{"formula": "Ta2SnO6", "sg": "C2/c", "case": "-4.5% biaxial strain in the (010) plane", "xc": "r²SCAN", "conduction-band effective mass [mₑ]": 1.64}
{"formula": "Ta2TiMo9", "sg": "Immm", "xc": "GGA-PBEsol", "K_0 [GPa]": 255}